Computed values

Compound  Space group  Theory  Near-Fermi-level density of states (DOS, window half-width ≈ 0.2 eV) [states/eV per atom]
In₂NiYb  #63  LDA  1.760